{"compound": "dimercury sulfate", "space_group": "#13", "method": "r²SCAN+D3(BJ)", "hole mass (harmonic mean over directions) [m_e]": 0.512}
{"compound": "Sc3Al2As3Se3", "space_group": "#25", "method": "LAK", "remark": "doubtful", "hole mass (harmonic mean over directions) [m_e]": 1.318}
{"compound": "GdSI", "space_group": "#59", "method": "HSE06+D3(BJ)", "hole mass (harmonic mean over directions) [m_e]": 0.865, "largest spin moment on one atom [μB]": 7.018}
{"compound": "RbAgI2", "space_group": "#119", "method": "DFT (LDA)", "hole mass (harmonic mean over directions) [m_e]": 0.628}
{"compound": "carborundum", "space_group": "#160", "system": "2D form, 2-layer stack", "method": "rVV10", "hole mass (harmonic mean over directions) [m_e]": 1.115}
{"compound": "Sr4Cu4SOSe2F4", "space_group": "#107", "method": "SCAN+rVV10", "remark": "doubtful", "hole mass (harmonic mean over directions) [m_e]": 1.006}
{"compound": "Ti2FePtSb2", "space_group": "#122", "method": "DFT-r2SCAN", "remark": "doubtful", "hole mass (harmonic mean over directions) [m_e]": 0.663}
{"compound": "Al6As5P", "space_group": "#8", "method": "DFT-PBEsol", "hole mass (harmonic mean over directions) [m_e]": 0.251, "shear modulus (Hill average) [GPa]": 40.40, "Young's modulus (Hill average) [GPa]": 102.7, "highest zone-centre vibration of the computed cell [cm⁻¹]": 406.0, "energy of mixing from AlAs and AlP in the F-43m structure [meV/atom]": 2.542, "Poisson's ratio (Hill average)": 0.271}